Calculated properties

* AlIn2Ga3As6 (No. 8): GGA-PBEsol E_mix (ref. InGaAs2 and AlGaAs2, both Cm) 8.234 meV/atom